First-principles data

According to r²SCAN+rVV10, the silver aluminum tin telluride AgAlSnTe4 (I-4) has an enthalpy of formation of -0.3 eV per atom.